DFT results

DFT-LDA run on AlGa6InN8 (F-43m), Cu_i (q = 0), 32-atom cell, from the pure elements (remark: doubtful: it includes the strain energy of another functional's geometry) finished: defect formation enthalpy ΔHf = 4.4 eV
HISS run on Al2As3Ga (Pmn2_1), (100)-oriented surface, 4.0 Å film finished: IP = 6.3 eV